Computed values

Y$_2$ScLuO$_6$ in Cm, No. 8
functional: DFT-PBEsol
remark: doubtful: the cell and its end members may not have kept one structure
energy of mixing from ScYO3 and LuYO3 in the Cm structure: 23.39 meV/atom